Simulation summary

Q: What does DFT-r2SCAN give for a vacancy on the oxygen sublattice complexed with an interstitial hydrogen atom in cubic Y2O3 [Ia-3] (charge state +1) (remark: such values missed their lab check, which had only other elements; the H fills the vacancy)?
A: The initial-state Y 3d binding-energy shift from the perfect crystal (one atom 2.3 Å from the defect's centre) is 0.47 eV, the initial-state Y 3d binding-energy shift from the perfect crystal (mean over 2 atoms 2.4 Å from the defect's centre, the lower in value of 2 sorts there) is 0.42 eV and the initial-state Y 3d binding-energy shift from the perfect crystal (one atom 2.4 Å from the defect's centre, the higher in value of 2 sorts there) is 0.48 eV.